First-principles data

SrSb2F12 (P-1), Cr-for-Sb substitution (CrSb), growth conditions most conducive to defect formation by r2SCAN+rVV10 with HSE06 band edges → defect formation energy of the 0 charge state for EF at the valence band edge 0.23 eV
Co4PdPt4 (I4/mmm) by r2SCAN + SOC → cobalt orbital moment m_orb for S ∥ c 0.072 μ_B, palladium orbital moment m_orb for S ∥ c 0.017 μ_B, platinum orbital moment m_orb for S ∥ c 0.071 μ_B, orbital magnetic moment of cobalt with spins along the a axis 0.066 μ_B, orbital magnetic moment of palladium with spins along the a axis 0.011 μ_B, orbital magnetic moment of platinum with spins along the a axis 0.075 μ_B
ordered CdTe0.2S0.8 (R3m) by r2SCAN+rVV10 → rms atomic displacement of cadmium per Cartesian direction at 298 K 0.148 Å, rms atomic displacement of tellurium per Cartesian direction at 298 K 0.156 Å, rms atomic displacement of sulfur per Cartesian direction at 298 K 0.127 Å
Sr8SbP4 (C2/m) by r2SCAN+rVV10 → elastic stiffness constant C44 13.3 GPa, elastic stiffness constant C25 0.8 GPa
C36H16N4O2 (P-1) by r2SCAN+rVV10 shifted to the HSE06 gap → refractive index at 589 nm 1.36
Rh4Ag3SrO12 (Im-3) by HSE06 → calculated electronic band gap 0.20 eV
Pd6Ag5Au (Cmmm) by r2SCAN → EFG tensor eigenvalue Vzz for Au -4.41 ×10²¹ V/m², (Vxx − Vyy)/Vzz at the Au site 0.13, modulus of the gold nuclear quadrupole coupling e²Qq/h 58.4 MHz, highest Au NQR frequency 29.3 MHz
MnTi6Se2 (P-62m) by r2SCAN + SOC → MAE density -0.093 MJ/m³, E_MAE -0.082 meV per magnetic atom
C6H4BrHgNO2 (C2/c) by r2SCAN+rVV10 → modulus of the mercury nuclear quadrupole coupling e²Qq/h 191 MHz, highest Hg NQR frequency 99.8 MHz
BNbO4/Ge stack by r2SCAN (remark: a learned potential made the glass; this method failed its lab check) → dielectric film density 2.936 g/cc, insulator ε∞ 3.116
IrNi3 (I4/mmm) by r2SCAN + SOC → iridium orbital moment m_orb for S ∥ c 0.096 μ_B, orbital magnetic moment of iridium with spins along the a axis 0.109 μ_B
IrRhCaGe2 (I-4m2) by r2SCAN → EFG tensor eigenvalue Vzz for Rh -0.29 ×10²¹ V/m²